DFT results

With r²SCAN, we obtain for Sc2Ir4AlSi3 in P-4m2 an intraband plasma frequency of 3.82 eV, a root mean square (RMS) electron velocity on the Fermi surface of 3.70 ×10⁵ m/s, an electrical resistivity times electron MFP of 14.0 ×10⁻¹⁶ Ω m², a ħω_p,min of 3.03 eV, a maximum plasma frequency of 4.16 eV and a resistivity × MFP along the best axis of 12.5 ×10⁻¹⁶ Ω m².